compound	system	theory	remark	log10 of the ratio of the uptake rate on W(110) to that on Si$_{3}$N$_{4}$ at 150 °C	log10 of the ratio of the uptake rate on W(110) to that on Si$_{3}$N$_{4}$ at 250 °C	log10 of the ratio of the uptake rate on W(110) to that on Si$_{3}$N$_{4}$ at 350 °C
W(110) (bare) against a-Si$_{3}$N$_{4}$ terminated by NH$_{2}$ at 4.3 per nm² and NH at 4.3 per nm²	initial uptake of tetrakis(dimethylamido)hafnium after the inhibitor pyrrole (100 Pa; a layer with a one-molecule gap in each cell wherever it stays), precursor at 10 Pa	transition-state theory on rev-vdW-DF2//r2SCAN+rVV10 (no better than guessing on published processes)	this method missed its lab check on sticking probabilities; first steps on ideal surfaces, not a film's selectivity; one patch of a glass that a learned potential made; the slab has a lower form; this approach missed its lab check on selectivity; uptake on Si3N4 is rough; uptake on W(110) may be too low	1.9	1.5	1.3